Computed values

crystal; case; theory; remark; result
non-crystalline InGaZnO4 carrying 6.9 OH per nm² of surface; "Si atom (in Cl4HOSi2; bonded to O, Cl and Si, and to O of the surface) of the adsorbed product of the step O-Si(SiCl3)Cl2* + H2O → O-Si(SiCl3)Cl(OH)* + HCl (earlier: Si2Cl6 binds at O-H and loses Cl as HCl; SiCl3 = trichlorosilyl), at a coverage of 0.86/nm²"; HSE06 ΔSCF on r2SCAN+rVV10 geometries; "not checked against measurements; one small patch, and a learned potential made the glass; the surface is metastable, as it has a lower form; the product may have lower forms"; core-level Si 2p3/2 binding-energy shift (relative to Si bonded to 3 Cl and Si in gaseous Si2Cl6) -2.39 eV
non-crystalline SiO2 carrying 4.1 OH per nm² of surface; "Si atom (in C2H7NSi; bonded to H and N, and to 2 O of the surface) of the adsorbed product of the step O-H* + O-SiH(NMe2)2* → (O)2SiH(NMe2)* + HNMe2 (earlier: SiH(NMe2)3 binds at O-H and loses NMe2 as HNMe2), at a coverage of 0.69/nm²"; HSE06 ΔSCF on r2SCAN+rVV10 geometries; "not checked against measurements; one small patch, and a learned potential made the glass; the surface is metastable, as it has a lower form; the product may have lower forms"; core-level Si 2p3/2 binding-energy shift (relative to Si bonded to H and 3 N in gaseous SiH(NMe2)3) 1.64 eV
bare Si(100), with buckled dimers (p(2×2)); Si atom (bonded to F and 3 C) of intact adsorbed SiMe3F, coverage 0.85 per nm²; r2SCAN ΔSCF on r2SCAN+rVV10 geometries; "not checked against measurements; at best metastable, as a reacted form is lower; less sure, as electrons probably drifted into a level that the hole pulls down"; "core-level Si 2p3/2 binding-energy shift (relative to Si bonded to F and 3 C in gaseous SiMe3F) 0.28 eV; final-state (screening) part of the Si 2p3/2 shift (relative to Si bonded to F and 3 C in gaseous SiMe3F) -1.54 eV"
clean Ru(0001); "Si atom (in Cl3Si; bonded to 3 Cl, and to 2 Ru of the surface) of reacted SiCl4 (split into Cl3Si (on Ru) and Cl (on Ru)), at a coverage of 0.99/nm²"; RPBE ΔSCF on r2SCAN+rVV10 geometries; "not checked against measurements; other products may be lower"; core-level Si 2p3/2 binding-energy shift (relative to Si bonded to 4 Cl in gaseous SiCl4, after adding the adsorbate-free surface's work function) -3.73 eV